r²SCAN gives CaGa2NiRu in I-4m2 an interband contribution to ε2 at 3 eV of 10 and an interband contribution to ε2 at 5 eV of 3.8.
r²SCAN predicts that Sc3Si8Zr in Pmm2 has an interband contribution to ε2 at 3 eV of 17 and an interband contribution to ε2 at 5 eV of 12.
r²SCAN predicts that LaRuC2 in Amm2 has an interband contribution to ε2 at 3 eV of 13 and an interband contribution to ε2 at 5 eV of 7.4.
r²SCAN gives Sc2RhGa2 in C2/m an interband contribution to ε2 at 0.5 eV of 52, an interband contribution to ε2 at 0.75 eV of 36, an interband contribution to ε2 at 1 eV of 36, an interband contribution to ε2 at 1.25 eV of 29, an interband contribution to ε2 at 1.5 eV of 23 and an interband contribution to ε2 at 2 eV of 17.